Simulation summary

D023-ZrGa₃
functional: r²SCAN
cell volume per atom: 17.0 A^3/atom